Formula	Case	Theory	Remark	Quadrupole coupling C_Q of ⁷¹Ga [MHz]	Field-gradient asymmetry η
non-crystalline InGaZnO4	Ga atom (bonded to 5 O at 1.86 to 2.27 Å), undefected host, quenched structure no. 8	r2SCAN	such values missed their lab check; a learned potential made the glass	-19.4	0.58